Computed values

Formula & System & Functional & Remark & Ground-state Bader charge of Ru [e] & Final-state partial charge on Ru from Bader analysis, including the charge of the core hole [e] \\
\hline
pristine Ru(0001) & surface Ru atom (bonded to H and 9 Ru; level with the adsorbate-free surface's top heavy atom) beside intact adsorbed Mo(NtBu)2(NMe2)2, coverage 0.63 × 10¹⁴ cm⁻² & r2SCAN on r2SCAN+rVV10 geometries & partly dissociated, with a bond stretched by over 18% & -0.01 & -0.29 \\